First-principles data

a-In–Ga–Zn–O with cation ratio In:Ga:Zn = 2:3:1, O atom (neighbours Ga at 1.84 Å (which has 4 O), Ga at 1.97 Å (4 O), In at 2.20 Å (5 O), In at 2.29 Å (6 O)), pristine structure from quench run 6, 1 eV line broadening, absolute energy scale set by the measured peak of ZnO by LAK with a full core hole on r2SCAN geometries (remark: such values missed their lab check; a learned potential made the glass) → onset of the O K-edge absorption (where the cross-section reaches 0.25 Mb) 532.72 eV, centroid of the O K-edge absorption (over 528 to 548 eV) 538.51 eV, peak energy of the O K-edge absorption (1st of 3 peaks) 534.3 eV, peak energy of the O K-edge absorption (2nd of 3 peaks) 536.5 eV, peak energy of the O K-edge absorption (3rd of 3 peaks) 543.1 eV
amorphous In-Ga oxide (In:Ga = 1:1), O atom (bonded to 3 Ga; 3.09 Å from the defect) at an O vacancy holding one H (charge +1; as H on metal; the missing O was bonded to 3 Ga; nearest metals Ga at 1.7 Å, Ga at 2.0 Å, Ga at 2.3 Å, Ga at 3.3 Å and In at 3.5 Å) by LAK on r2SCAN geometries (remark: such values missed their lab check; a learned potential made the glass) → quadrupole coupling C_Q of ¹⁷O 4.73 MHz
gaseous RhMe2, name: dimethylrhodium by binary-encounter-Bethe (BEB) theory on G0W0 levels//ωB97X-D3(BJ) (remark: not checked against measurements) → electron-impact ionization rate coefficient (Maxwellian electrons, kT = 2 eV) 8.7e-16 m³/s, electron-impact ionization rate coefficient (Maxwellian electrons, kT = 3 eV) 5.4e-15 m³/s, electron-impact ionization rate coefficient (Maxwellian electrons, kT = 5 eV) 2.8e-14 m³/s, electron-impact ionization rate coefficient (Maxwellian electrons, kT = 10 eV) 1.2e-13 m³/s
Rh(CH2CHCH2)(CO)2 on Rh(100) by r2SCAN+rVV10//rev-vdW-DF2 (remark: the same calculation in rev-vdW-DF2 missed its lab check) → adsorption energy (negative if bound) -4.36 eV, formation energy (against Rh(s), CH4(g), H2O(g) and H2(g)) 4.25 eV
clean (111) surface of silver with adsorbed N,N-dimethyltrimethylsilylamine, adsorbed as the whole molecule, 0.87 per square nanometre by r2SCAN+rVV10 → shortest bond from adsorbate N to surface Ag 2.71 Å, largest change in Si-N bond length on adsorption 0.045 Å, largest change in C-N bond length on adsorption 0.019 Å
OH/H-terminated GaN(10-10) (OH on every top Ga, H on every top N) with 6.1 OH nm⁻² exchanged for Cl, reaction OH(surface) + 1/2 Cl2(g) → Cl(surface) + 1/2 O2(g) + 1/2 H2(g), cell area 0.99 nm² by RPBE//r2SCAN+rVV10 (remark: not checked against measurements) → mean reaction energy (from zero up to this coverage) 1.13 eV
amorphous InGaZnO4 with 6.9 OH groups/nm², Si atom (in a molecule with no bond to the surface; bonded to 3 H and N) of intact adsorbed SiH3(NiPr2), surface concentration Γ = 0.86 nm⁻² by HSE06 ΔSCF on r2SCAN+rVV10 geometries (remark: not checked against measurements; one small patch, and a learned potential made the glass; the surface is metastable, as it has a lower form) → core-level Si 2p3/2 binding-energy shift (relative to Si bonded to 3 H and N in gaseous SiH3(NiPr2)) -0.67 eV
AlAs (F-43m) with a substitutional silicon concentration of 1.4×10²¹ cm⁻³ (6.25% of the arsenic sublattice), non-SOC calculation, ordered array of neutral impurities, host at its undoped r2SCAN lattice constants by TASK on r2SCAN geometries (remark: the same calculation in HSE06 missed its lab check) → computed change in the band gap on doping (between the host-like band edges) -0.221 eV
reaction Ru(C2H5)Cp(CO)2* → Ru(C2H5)(CO)2* + (Cp)* on Ru(10-15) precovered with 1.8 (Cp) per nm², A = 1.69 nm² by rev-vdW-DF2 (remark: the barrier may be far too high, as the path may not begin at the reactant's lowest pose; DFT didn't follow the whole path) → Ru-C distance in the transition state (breaking bond) 2.21 Å, magnitude of the transition state's imaginary frequency (rigid slab) 68 cm-1, net Bader charge on the adsorbate in the transition state -1.19 e, zero-point correction to the forward barrier -0.09 eV
Ta substituting for Sc at the Σ5 (310)[001] symmetric tilt grain boundary in L1_2-Al3Sc, solute at its minimum-energy site, area per solute 1.06 nm² by r²SCAN → shortest Ta-Al distance from the solute 2.78 Å, shortest Ta-Sc distance from the solute 3.44 Å, Bader charge of the Ta solute -0.77 e, Voronoi volume of the Ta solute 16.7 Å³
theta-Al2O3 in C2/m, Hf on Al's site next to a vacancy of O, charge 0, spin 1/2, on the Al site with 6 O at a mean 1.93 Å and the O site with 3 Al at a mean 1.79 Å, about Cs symmetry, nucleus: O with 3 Al at 1.79 to 2.03 Å and 1 Hf at 2.15 Å, 2.15 Å from the atom with the most spin, mean of 2 alike by HSE06 → principal ¹⁷O hyperfine value (smallest in size) 1.47 MHz, principal ¹⁷O hyperfine value (middle in size) 1.55 MHz, principal ¹⁷O hyperfine value (largest in size) -5.01 MHz, core-polarization part of the isotropic ¹⁷O hyperfine coupling 1.07 MHz
cubic BAs in F-43m, #216, Cr_B, uncharged, 3 unpaired e⁻ by r2SCAN + T-matrix (remark: not checked against measurements; leaves out scattering by the defect's spin or reorientation; rough, as an atom is too loosely held to be harmonic) → lowest resonant phonon-scattering frequency (sharp or broad, from the scattering phase shifts) 0.91 THz